First-principles data

| Crystal | Symmetry | System | Theory | Remark | Highest-frequency Γ mode without LO–TO splitting [1/cm] |
|---|---|---|---|---|---|
| LuNbSi | P4/nmm | on the lattice of YNbSi | PBEsol | without LO-TO splitting | 299 |